Computed values

Ti3Al (100) surface [#59], t_film = 9.2 Å
functional: PET-OMat-S (machine-learned potential)
surface energy per unit area: 1.70 J m-2

ordered In0.5Ga0.5Te (101) surface [#140], t_film = 10.4 Å
functional: r2SCAN
remark: doubtful: it includes the strain energy of another functional's geometry
surface energy per unit area: 0.35 J m-2

Pb5Se4Te [Immm], (010) surface, 9.3 Å film
functional: PBEsol
surface energy per unit area: 0.27 J m-2

Ti2PtAgAl2 (11-20) surface [#187], t_film = 4.4 Å
functional: EAM (force field)
surface energy per unit area: 1.12 J m-2

Ca2CoTeO6 [P21/c], (010) surface, 11.2 Å film
functional: r2SCAN
surface energy per unit area: 1.18 J m-2

VAu (100) surface [#11], t_film = 5.5 Å
functional: HSE06
remark: doubtful: it includes the strain energy of another functional's geometry
surface energy per unit area: 1.30 J m-2

AgCu3 (110) surface [#123], t_film = 5.7 Å
functional: MACE-MPA-0 (machine-learned potential)
surface energy per unit area: 1.11 J m-2

Sc3AuO6 [P-1], (100) surface, 6.4 Å film
functional: PBEsol
surface energy per unit area: 1.32 J m-2